At the r2SCAN+rVV10 level, a shorted capacitor of wurtzite Al0.67Sc0.33N (0001) on Pt(111) and under Zr-ended ZrN(111) (8 cation planes thick, ordered alloy with zigzag chains of the rarer cation, fcc Pt and rock-salt ZrN strained to fit the film, abrupt single-domain model, polarized away from the top interface, planes counted from the interface that the polarization points away from) (remark: not checked against measurements) shows a mean Bader charge per cation in cation plane 7 of 2.23 e and a mean Bader charge per cation in cation plane 8 of 2.19 e. According to LC-ωPBE-D3(BJ)/SMD//B3LYP-D4, the aqueous cleavage of the Si-N bond of Si(NH2)2(OH)-N(SiH3)2 (a cluster model of silicon nitride) by HF with HCl (3 further explicit waters, etchant at 1 mol/L, its parts already together, associative path) (remark: this method missed its lab check; probably overstates the barrier, as another protonated group would leave first; ωB97M-V's Si-N barriers are far below those from measured etch rates) has a maximum Gibbs energy rise from the reactants or any minimum to a later transition state at 25 °C of 54.5 kJ/mol and a log10 of the Eyring rate constant per bond (s⁻¹) at 25 °C and 1 M preassociated etchant of 3.2. According to harmonic transition-state theory on r2SCAN+rVV10//rev-vdW-DF2, the reaction Ir(EtCp)(chd)* → Ir(EtCp)* + chd* on Ir(100) (chd: 1,3-cyclohexadiene) (remark: the same calculation in rev-vdW-DF2 missed its lab check on barriers; a much lower path may exist; DFT didn't follow the whole path) has a log10 of the backward rate constant in site⁻¹ s⁻¹ at 300 °C and unit coverages of -49.7 and a log10 of the fraction of gas-phase collisions with the surface that lead to reaction at 300 °C of -10.5. At the ωB97M-V/C-PCM//B3LYP-D4 with no outer waters and a literature proton hydration energy level, the aqueous equilibrium [Zr(C2H3O2)(OH)(H2O)5]²⁺ + H2O ⇌ [Zr(C2H3O2)(OH)2(H2O)5]⁺ + H⁺ (ligand, in any protonation state: acetate) (remark: the same calculation in ωB97M-V/SMD missed its lab check) shows an acid dissociation exponent at 25 °C of -2.5. At the optB88-vdW//rev-vdW-DF2 level, the CNH2–MoSi2(110) adsorption system (tetragonal substrate, molybdenum/silicon surface termination) (remark: the same calculation in rev-vdW-DF2 missed its lab check) shows a formation energy referenced to gas-phase CH4, NH3 and H2 of 0.80 eV. At the rev-vdW-DF2 level, the elementary step CHCHN* + * → C2H2* + N* on Ni2Al3(10-11) with Al termination (remark: not checked against measurements) shows a reaction energy with each species adsorbed separately of -1.10 eV. At the DD-r2SCAN level, an indium-on-phosphorus antisite defect in indium(III) phosphide (in its lowest form at each charge) shows a minimum eigenvalue of the elastic dipole tensor P(q = -1), electron chemical potential at the VBM (positive for a defect that expands the host) of 4.3 eV, an intermediate principal value of the elastic dipole tensor (positive = expansive) for charge state -1, Fermi level at the VBM of 10.6 eV and a largest eigenvalue of the defect force-dipole tensor at charge -1, with the Fermi level at the valence band edge (positive when the defect expands the lattice) of 10.6 eV. At the r2SCAN+rVV10//rev-vdW-DF2 level, Al-terminated D023-ZrAl3(110) covered by a CH adlayer (1.47 nm² cell) (remark: not checked against measurements; the surface itself rearranges) shows an integral formation energy per adsorbate at 10.2 nm⁻², CH4(g)/H2(g) references of 1.64 eV.